DFT results

compound & case & functional & remark & disproportionation energy U_eff for 2 D^q → D^(q+1) + D^(q−1), q = 0 [eV] & disproportionation energy U_eff for 2 D^q → D^(q+1) + D^(q−1), q = -1 [eV] \\
\hline
interstitial oxygen near the interface between amorphous HfO$_{2}$ and the underlying amorphous SiO$_{2}$ & d = 6.0 Å from interface 1 into a-HfO$_{2}$, bonding: 2 O (q = +2), 3 Hf (q = -2) & r²SCAN & one site in one model; includes a wider rearrangement of the stack; the defect moves or rebonds away from this site; not converged with the cell's size; its depth differs with its charge; the same calculation in HSE06 missed its lab check & 0.10 & -0.25 \\
interstitial carbon close to the interface of nitridated SiO$_{2}$ on the polar faces of 4H-SiC & 2.2 Å into the amorphous SiO2 from interface 2, the C face, (000-1), of 4H-SiC against nitrided SiO2, bonded to 1 O + 1 Si at charge +2, bonded to 1 O + 2 Si at charge -2 & r²SCAN & one site in one model; includes a wider rearrangement of the stack; its rebonding leaves an atom further out short of a bond; the defect moves or rebonds away from this site; not converged with the cell's size; the same calculation in HSE06 missed its lab check & 2.54 & 0.06 \\